{"compound": "ferroelectric LiNbO3", "space_group": "R3c", "system": "point defect Sb_Li, dopant-favourable growth limit, (Δμ_Sb, Δμ_Li) = (0, -2.59) eV with respect to the elements", "method": "r2SCAN with HSE06 band edges", "remark": "an unsure finite-size correction; not checked against measurements", "defect formation energy of the +4 charge state for E_F at the valence band edge [eV]": -11.86, "E_form (E_F at midgap) [eV]": -1.80}
{"compound": "diamond cubic Si", "space_group": "Fd-3m", "system": "point defect Ni_i, under the most favourable growth conditions for the dopant, Δμ_Ni = -1.05 eV relative to the elemental phase", "method": "r2SCAN with HSE06 band edges", "remark": "a lower state may be missing; the defect may not keep this charge in a larger cell", "defect formation energy of the +3 charge state for E_F at the valence band edge [eV]": 2.80, "defect formation energy of the +2 charge state for E_F at the valence band edge [eV]": 2.08, "defect formation energy of the +1 charge state for E_F at the valence band edge [eV]": 1.87, "defect formation energy of the -1 charge state for E_F at the valence band edge [eV]": 3.34}